Calculations on Pt2RhTe6 [C2/m] with r2SCAN+rVV10 yield a mean Bader charge on platinum atoms of -0.44 e, a mean Bader charge on rhodium atoms of -0.18 e and a mean Bader charge on tellurium atoms of 0.18 e.